Calculated properties

formula & space group & system & functional & result \\
\hline
calcium tantalum oxynitride & Cc & - & DFT-HSE06 & formation energy -2.48 eV per atom \\
Al2EuSb2O7 & R32 & - & DFT-r2SCAN & bulk modulus 61 GPa \\
RbLi5O3 & C2/m & - & a learned potential, on a structure that the potential relaxed and DFT didn't & volume by a learned potential, on a structure that it relaxed and DFT didn't 11.32 Å³ per atom; formation energy by a learned potential, on a structure that it relaxed and DFT didn't -1.809 eV per atom; energy above rivals by a learned potential, on a structure that it relaxed and DFT didn't 120 meV per atom \\
intermetallic Sr2Sn & Fm-3m & - & DFT-HSE06 & calculated least direct gap 0.89 eV \\
TeSe2 & P-3m1 & - & r²SCAN+D4 & density 5.71 g/cm³; energy above competing phases 18 meV/atom \\
Zn3H2Cl4 & C2 & - & DFT-r2SCAN & volume 21.5 Å³ per atom \\
intermetallic YMnFe & Imma & - & DFT-r2SCAN & formation energy 0.07 eV per atom \\
Cs4FeCr3O8 & P-4 & - & r²SCAN+U & largest atomic moment 3.66 μB; magnetisation 0.16 T; size of the spin polarisation at Fermi level 100 %; lead of parallel spins over the best other order -105 meV per magnetic atom \\
intermetallic YCoAl & Cmcm & spin-paired calculation & DFT-r2SCAN & density 5.63 g/cm³; cohesive energy 4.43 eV/atom; states at Fermi level 0.863 per eV per atom \\
MgIn2Se4 & R-3m & - & r²SCAN+rVV10 & formation energy -0.91 eV per atom \\
Co2Ge3S3 & R-3 & - & DFT-PBE & net magnetic moment 0.00 μB per atom \\
BC & P6_3mc & - & DFT-PBE & volume 6.8 Å³ per atom \\